Au1 Cu1 S2 Se2 in P21/m, calculated at 300 K; r²SCAN; lattice thermal conductivity along the a axis within a single 100 nm grain 1.3 W m-1 K-1; phonon thermal conductivity in the b direction inside one 100 nm grain 3.5 W m-1 K-1; κL ∥ c (within one 100 nm grain) 3.5 W m-1 K-1